Simulation summary

r2SCAN meta-GGA run on reduced-density amorphous InGaZnO4 (ρ = 4.75 g cm⁻³), O atom (bonded to 2 In and 1 Zn at 1.95 to 2.06 Å), no defects, quench #3 (remark: such values missed their lab check; a learned potential made the glass) finished: ¹⁷O quadrupole coupling constant (C_Q) = 5.40 MHz, η_Q = 0.37